First-principles data

Formula & Space group & Method & Remark & Highest Γ-point phonon frequency [1/cm] \\
\hline
Hf5MnRh4 & P4/mmm & DFT-PBEsol & without LO-TO splitting & 235 \\
ZrSn3S7Se & Pm, no. 6 & rVV10 & without LO-TO splitting & 314 \\
IrNi4Zn5 & P4/mmm & DFT-PBEsol & without LO-TO splitting & 250 \\
Sc2Ni6B & Fm-3m, no. 225 & PET-OMat-S (machine-learned potential) & without LO-TO splitting & 594 \\
NaLiBe2As2 & P-3m1, no. 164 & DFT-PBEsol & without LO-TO splitting & 597 \\
Ni3AuZn2 & P4/mmm & DFT-PBEsol & without LO-TO splitting & 255 \\
Sc6SiSe3S2 & C2/m & DFT-PBEsol & without LO-TO splitting & 383 \\
ZrNb2Mo2 & Cmcm, no. 63 & DFT-PBEsol & without LO-TO splitting & 240 \\
TiTa4Mo5 & P4/mmm, no. 123 & DFT-PBEsol & without LO-TO splitting & 272 \\
MgY3Ir2RhZn2 & Amm2, no. 38 & DFT-PBEsol & without LO-TO splitting & 282 \\
Nb5W4Mo & P4/mmm, no. 123 & PET-OMAD-S (machine-learned potential) & without LO-TO splitting & 240 \\
VHfTaC3 & I4mm & DFT-PBEsol & without LO-TO splitting & 762 \\
K3NbSe2Te2 & Fmm2 & PET-OMat-S (machine-learned potential) & without LO-TO splitting & 310 \\
SrCa5S6 & C2/m & DFT-PBEsol & without LO-TO splitting & 267 \\
K4AgCl5 & I4, no. 79 & PET-MAD-S 1.6 (machine-learned potential) & without LO-TO splitting & 190 \\
Sc4Au3Ge & R-3m, no. 166 & PET-MAD-S 1.6 (machine-learned potential) & without LO-TO splitting & 223 \\
MgLaCuZn & F-43m, no. 216 & PET-MAD-S 1.6 (machine-learned potential) & without LO-TO splitting & 181 \\
TiCoSn & Pnma, no. 62 & DFT-PBEsol & without LO-TO splitting & 284 \\
Cd3Zn2SeTe4 & I-4m2, no. 119 & MACE-MPA-0 (machine-learned potential) & without LO-TO splitting & 187 \\
MoPt2Ge3 & Pmc2_1, no. 26 & PET-MAD-S 1.6 (machine-learned potential) & without LO-TO splitting & 261 \\
barium bismuth oxyborate & C2/m, no. 12 & DFT-PBEsol & without LO-TO splitting & 1277 \\
TiCoGa2 & Cmcm, no. 63 & MACE-MPA-0 (machine-learned potential) & without LO-TO splitting & 255 \\
BaSrZn2SiSn & P3m1, no. 156 & MACE-MPA-0 (machine-learned potential) & without LO-TO splitting & 197 \\
Ti5Co6Ni & Immm, no. 71 & PET-OMat-S (machine-learned potential) & without LO-TO splitting & 313 \\